Cs3RbCu2P2 in Pm by r2SCAN+D3(BJ) (remark: doubtful) → average ε∞ 6.091, n∞ (orientational average) 2.468
Ba3FeBi2O9 in P-3m1, under 6 GPa pressure by OFR2 → magnetization M 0.3 Bohr magnetons per atom
Ti2Rh in I4/mmm, -2.4% equibiaxial strain in (001) by PET-OMAD-S (machine-learned potential) (remark: without LO-TO splitting) → highest Γ-point phonon frequency 339 cm⁻¹
Al7As5Sb2 in R3m, under 6 GPa pressure by DFT-r2SCAN → volume per atom 23 Å^3/atom
Ba4SeTe3 in Cmmm by DFT-HSE06 → calculated Eg 2.4 eV
TiNbMoRu in F-43m by SevenNet-l3i5 (machine-learned potential) → bulk modulus 208 GPa
W2VC2Si in Cm by DFT-HSE06 → calculated Eg 0.0 eV
Sc2InAlN4 in P3m1, under 12 GPa pressure by TASK → calculated Eg 2.1 eV
K2Na2ZrSe4 in C2/m by DFT-r2SCAN → ⟨d⟩ from the Na site to its 6 NNs 2.927 Å
MnFe2ZnN in P4/mmm, +2% equibiaxial strain in (110) by DFT-r2SCAN → lowest zone-centre optic mode frequency (negative when imaginary) 135.2 cm⁻¹
BeCu2Cl4 in I-42m by DFT-PBEsol → lowest zone-centre optic mode frequency (negative when imaginary) 62.56 cm⁻¹, average ε∞ 3.872, n∞ (orientational average) 1.968, optical anisotropy Δn (ne − no) -0.023
Al4PAs3 in Amm2, at 6 GPa by DFT-r2SCAN → lowest zone-centre optic mode frequency (negative when imaginary) 70.79 cm⁻¹, direction-averaged lattice contribution to the thermal conductivity at 300 K 60.53 W/(m·K), average κL at 300 K (isotopically pure) 60.53 W/(m·K)